Calculated properties

Q: What does WC give for B3NPAs in Cm?
A: The density of states within about 0.4 eV of the Fermi level is 0.074 states/eV per atom.

Task: estimate the DFT-r2SCAN result for the (110) facet of Zr2RuPd in P4/mmm (4.6 Å thick film).
Answer: mean distance to the nearest neighbour 2.640 Å, distance between the film's outermost nuclei 2.327 Å and shortest distance between two atoms 2.605 Å

Q: What does DFT-PBEsol give for the (100) facet of Fe3Ir in Pmmn (8.0 Å thick film) (remark: doubtful)?
A: The work function is 5.22 eV.

Q: What does DFT (LDA) give for the (100) facet of Cs2MgCl4 in I4/mmm (12.6 Å thick film)?
A: The electron affinity is 2.07 eV.

Task: estimate the AM05 result for a (001) surface slab of MgV5Ru6 (~13 Å thick ({110} of the parent cubic lattice), outermost Ru replaced by Ni).
Answer: work function 3.94 eV

Task: estimate the DFT-PBEsol result for a (110) surface slab of Ru3PtGeSi3 (thickness ≈ 11 Å, V substituted for the outermost Si).
Answer: net moment 0.08 μB/atom

Task: estimate the DFT (LDA) result for germanium replacing aluminum (next to 3 P and 1 Sb) in Al5PAsSb3 in R3m (1 out of 20) (remark: doubtful: the moment doesn't fit the electron count, so bands are partly filled on this k-mesh).
Answer: calculated gap between filled and empty levels 0.000 eV

Task: estimate the DFT-r2SCAN result for a neutral Pb interstitial in Ba3Ti2PbO9 in Amm2 (30-atom cell) (remark: doubtful: the moment doesn't fit the electron count, so bands are partly filled on this k-mesh).
Answer: net spin moment of the cell 0.889 μB and largest spin moment on one atom 0.133 μB

Task: estimate the SCAN result for iridium replacing rhodium in CaAgRhH6 in F-43m (1 out of 4) (remark: doubtful: it includes the strain energy of another functional's geometry).
Answer: substitution energy -0.53 eV

Task: estimate the DFT-PBEsol result for the (110) facet of RuIr4Co3 in P4/mmm (5.6 Å thick film).
Answer: work function 5.27 eV

Task: estimate the DFT-r2SCAN result for copper replacing nickel (next to 6 Au and 6 Ni) in Ni7Au2 in P-31m (1 out of 21).
Answer: substitution energy -0.16 eV

Task: estimate the HISS+SOC result for the (100) surface of LaIr2SnSb in P4/nmm (8.8 Å film).
Answer: calculated band gap 0.00 eV

Task: estimate the DFT-HSE06 result for bromine replacing selenium (5-fold site) in BaBiSe3 in P-1 (1 out of 18) (remark: doubtful).
Answer: substitution energy -0.11 eV

Q: What does DFT-HSE06 give for the (100) facet of Ti5In2Bi in I4/mmm (8.4 Å thick film)?
A: The density of states within about 0.2 eV of the Fermi level is 0.583 states/eV per atom.

Task: estimate the DFT-PBEsol result for the (0001) facet of Fe2Al in P-3m1 (5.1 Å thick film).
Answer: mean distance to the nearest neighbour 2.293 Å, distance between the film's outermost nuclei 3.273 Å and shortest distance between two atoms 2.279 Å

Task: estimate the DFT-r2SCAN result for Zr2N2O in I4/mmm.
Answer: energy of formation -2.36 eV/atom

Q: What does DFT-r2SCAN give for Rb2AgNbS4 in Fddd?
A: The calculated band gap is 2.49 eV.

Task: estimate the HISS result for Ba3Sr3Bi2SbCl3 in Cm.
Answer: bulk modulus 13 GPa

Q: What does DFT-r2SCAN give for a neutral vacancy on the oxygen sublattice in Cs3SO4F in P-43m (cell size N_atoms = 36)?
A: The calculated widest gap near the Fermi level is 4.024 eV and the calculated gap between filled and empty levels is 4.024 eV.

Task: estimate the DFT-r2SCAN result for Ba4Pt8As3P in C222.
Answer: volume 27.3 Å³/atom

Q: What does HSE06+D3(BJ) give for BaBi2O4 in C2/m?
A: The calculated smallest direct gap is 3.768 eV.

Q: What does DFT-HSE06 give for calcium replacing lanthanum (6-fold site) in La3Al2 in P4/mbm (1 out of 18)?
A: The density of states within about 0.4 eV of the Fermi level is 0.900 states/eV per atom.

Q: What does DFT-r2SCAN give for the (110) facet of CaZrIr2 in P4/mmm (9.1 Å thick film)?
A: The surface energy is 1.70 J/m2.

Q: What does DFT (LDA) give for fluorine replacing oxygen (site 1 of 7) in Al2Ti2GeO9 in C2/m (1 out of 18)?
A: The net spin moment of the cell is 1 μB and the largest spin moment on one atom is 0.321 μB.